Simulation summary

HSE06 predicts that Al₄P₂AsSb in #38 has a calculated electronic band gap of 1.09 eV.
MACE-MPA-0 (machine-learned potential) predicts that Cr₂MoVN₄ in #156 (+1.6% isotropic strain within the (0001) plane) (remark: without LO-TO splitting) has a highest Γ-point phonon frequency of 539 1/cm.
rVV10 gives thallium(I) chloride in #63 a frequency of the highest optical mode at Γ in the computed cell of 119.9 1/cm.
HSE06+D3 gives diphosphorus trioxide in #160 a calculated minimum vertical band gap of 5.659 eV.
r²SCAN predicts that CaCdV2O7 in C2 has a volume per atom of 14.5 Å³/atom.
HSE06 predicts that Ag₂GaScS₄ in #82 has a calculated minimum vertical band gap of 3.120 eV and a harmonic mean of the directional hole effective masses of 2.217 m0.
SG4 gives Sn2PbC in I-42d a density of electronic states g(E) within roughly 0.4 eV on either side of the Fermi level of 0.266 states/eV per atom.
HSE06 predicts that Co₄GaAlSn₂ in #47 (remark: doubtful) has a lowest optical phonon frequency at Γ (imaginary shown as negative) of 88.17 1/cm.